DFT results

crystal & symmetry & case & functional & remark & a$_{iso}$(²⁷Al) [MHz] & b(²⁷Al) = (A$_∥$ − A$_{iso}$)/2 [MHz] \\
\hline
wurtzite AlN & - & Mo substitutional on Al, charge +2, spin 1/2, about Cs symmetry, nucleus: Al with 4 N at 1.86 to 1.94 Å, 3.21 Å from the atom with the most spin, mean of 2 alike & DD-PBE0 on HSE06 geometries & the isotropic part lacks core polarization & 18.3 & 1.90 \\
corundum (Al$_2$O$_3$) & - & Se substitutional on O, charge +1, spin 1/2, about C2 symmetry, nucleus: Al with 5 O at 1.75 to 2.11 Å and 1 Se at 2.18 Å, 2.18 Å from the atom with the most spin, mean of 2 alike & DD-PBE0 on HSE06 geometries & this charge is never the stable one; the isotropic part lacks core polarization & -16.7 & 0.18 \\
MgO & Fm-3m, No. 225 & pair made of an Al substitutional on Mg and a B substitutional on Mg, charge +1, spin 1/2, about Cs symmetry, nucleus: Al with 6 O at 1.91 to 2.07 Å, part of the defect, 3.5 Å from the atom with the most spin & PBEsol on HSE06 geometries & the isotropic part lacks core polarization & 6.71 & 0.45 \\
diamond (C) & - & pair made of Al at a substitutional site and Mg at a substitutional site, charge +1, spin 1, about C3v symmetry, nucleus: Al with 9 C at 1.78 to 2.11 Å and 1 Mg at 2.12 Å, part of the defect, 3.63 Å from the atom with the most spin & PBEsol on HSE06 geometries & the isotropic part lacks core polarization & -3.49 & -0.17 \\